Simulation summary

Formula, Case, Theory, Remark, Result
F-doped Σ9 (114)[1-10] symmetric tilt grain boundary in fcc Cu, solute coverage 0.92 atoms/nm², r2SCAN meta-GGA, this method missed its lab check; a lower structure may exist, segregation energy from its most stable site in bulk Cu (negative if bound) (most stable site) -0.48 eV
gallium diffusion along the CSL heterointerface of Cu(111) and N-terminated TaN(0001) in the WC structure, "4:3 heterointerface supercell, azimuthal angle 30°, misfit strain of -0.6% and -0.6% accommodated in TaN", GGA-PBEsol, the same calculation in r2SCAN missed its lab check; an idealized interface, segregation energy from its most stable site in bulk Cu (negative if bound) -0.05 eV